Simulation summary

The (11-20) facet of Al6Cu2AgNi (P3m1) (8.3 Å film) was studied in LDA (remark: doubtful: it includes the strain energy of another functional's geometry), where its surface energy equals 1.44 J/m².
Within MS1, Nb8Ir (I4/mmm) (remark: doubtful: it includes the strain energy of another functional's geometry) is found to have a formation energy of -0.20 eV per atom.
A neutral hafnium-on-tantalum antisite in TaHfS2Te2 (P3m1) (24-atom cell) was studied in LDA, where its density of states within about 0.4 eV of the Fermi level equals 0.438 states/eV per atom.
The (110) surface of Cu2HgGeSe2Te2 (Fmm2) (6.0 Å film) was studied in HSE (remark: doubtful: it includes the strain energy of another functional's geometry), where its surface energy equals 0.42 J/m².
Within GGA-PBEsol, calcium at the barium position in Ba4O3 (P-43m) (1 in 16) is found to have a substitution energy of -0.20 eV.
Sodium at the titanium position in L12 Pd3Ti (11.1% Na) was studied in rVV10 (remark: doubtful: the average over energy may be far from the value at the Fermi level itself, and can even change the other way), where its density of states within about 0.4 eV of the Fermi level equals 0.422 states/eV per atom.
Within GGA-PBEsol, a (110) film of ScPtSn (about 9 Å thick, with Au for the outermost Pt) is found to have a calculated band gap of 0.00 eV.
A sheet of HfSTe was studied in r²SCAN, where its calculated gap between filled and empty levels equals 0.000 eV.